Simulation summary

crystal & theory & remark & activation energy for migration of the Co–vacancy pair on Ir sites along [1-10] [eV] & activation energy for migration of the Co–vacancy pair on Ir sites along [33-2] [eV] \\
\hline
Co diffusing along the Σ11 (113)[1-10] STGB of fcc Ir & DFT (r2SCAN) & this method missed its lab check & 1.32 & 2.44 \\